crystal; symmetry; method; result
Pd₂Ag₃Au₂; C2/m; r2SCAN; "unscreened plasma energy of free electrons 6.07 eV; least unscreened plasma energy over polarisations 5.29 eV; plasmonic quality −ε1/ε2 at 633 nm 0.54; sunlight absorbed by an opaque piece 33 %; daylight through a 10 nm film 33 %; width of hyperbolic range 0.00 eV"
La₃Al₄Si₆; P3̄m1; r2SCAN; "unscreened plasma energy of free electrons 3.70 eV; least unscreened plasma energy over polarisations 1.05 eV; lowest plasmon 14.39 eV; sunlight absorbed by an opaque piece 49 %; daylight through a 10 nm film 27 %; width of hyperbolic range 0.05 eV"
Sc₂RuZn₂; I4/mmm; r2SCAN; "unscreened plasma energy of free electrons 4.63 eV; least unscreened plasma energy over polarisations 3.96 eV; lowest plasmon 12.88 eV; sunlight absorbed by an opaque piece 40 %; daylight through a 10 nm film 17 %; width of hyperbolic range 0.00 eV"
Ti₃Rh₄Au; P4/mmm; r2SCAN; "unscreened plasma energy of free electrons 3.04 eV; least unscreened plasma energy over polarisations 2.42 eV; lowest plasmon 10.14 eV; sunlight absorbed by an opaque piece 41 %; daylight through a 10 nm film 14 %; width of hyperbolic range 0.00 eV"